Calculations on diffusion of F along the fcc Al Σ5 (210)[001] symmetric tilt GB with DFT-r2SCAN (remark: this method missed its lab check) yield an Em(F_Al–V_Al) along [001] of 0.70 eV, an Em(F_Al–V_Al) along [1-20] of 0.70 eV, an interstitial F migration energy along [001] of 0.23 eV and an interstitial F migration energy along [1-20] of 0.38 eV.